## La3Ni8In (space group R3m)
r²SCAN results
electrons per atom (filled shells, In 5s): 1.2
band centre from the Fermi level (filled shells, In 5s): -6.09 eV
electrons per atom (filled shells, In 5p): 2.2
band centre from the Fermi level (filled shells, In 5p): -3.42 eV

## europium chromium boride EuCr2B6 (space group Immm, orthorhombic)
r²SCAN results
electrons per atom (filled shells, B 2p): 2.4
band centre from the Fermi level (filled shells, B 2p): -4.91 eV

## strontium copper silicide SrCu2Si (space group R-3m, rhombohedral)
r²SCAN results
unscreened plasma energy of free electrons: 5.12 eV
least unscreened plasma energy over polarisations: 3.32 eV
lowest plasmon: 2.67 eV
width of clear window above plasmon: 0.00 eV
plasmonic quality −ε1/ε2 at 633 nm: 0.27
sunlight absorbed by an opaque piece: 43 %

## AgNiF3 (space group Pnma)
r2SCAN+U results
mean Bader basin volume (Ag): 17.6 Å³
mean Bader basin volume (Ni): 8.5 Å³
mean Bader basin volume (F): 11.6 Å³

## cesium uranium chloride CsUCl5 (space group C2/c, monoclinic)
HSE06 results
calculated least direct gap: 3.36 eV

## Ru(CO)6(BF4)2 (space group I4/m, tetragonal)
r2SCAN+rVV10 results
distance to the next valence band: 0.00 eV

## yttrium titanium iridium oxide YTiIrO6 (space group C2/c, monoclinic)
r²SCAN results
gap slope with pressure: -6.0 meV/GPa
calculated gap slope with log volume: 0.97 eV
calculated least direct gap slope with log volume: 0.84 eV
log moment slope with log volume: 0.20
hydrostatic bulk modulus: 162 GPa

## yttrium tin phosphide Y5Sn3P (space group P63/mcm, hexagonal)
r²SCAN results
energy of formation: -1.12 eV per atom